DFT results

Compound, System, Functional, Remark, Size of the quadrupole coupling C_Q of ²H (mean over the 7 sites where it's bonded to 2 In) [MHz], Size of the quadrupole coupling C_Q of ²H (mean over the 6 sites where it's bonded to 1 In and 1 Ga) [MHz], Size of the quadrupole coupling C_Q of ²H (mean over the 9 sites where it's bonded to 1 In and 1 Zn) [MHz], Size of the quadrupole coupling C_Q of ²H (mean over the 4 sites where it's bonded to 2 Zn) [MHz]
am-InGaZnO4, H on metal at an O vacancy holding one H (charge -1; with two electrons trapped on metals), HSE06 on r²SCAN geometries, "such values missed their lab check, which had only other elements; a learned potential made the glass; some sites may ionize in a larger cell; some sites aren't minima in HSE06; some sites include a lasting rearrangement of the glass; most sites are probably less stable than at charge +1", 0.063, 0.075, 0.060, 0.062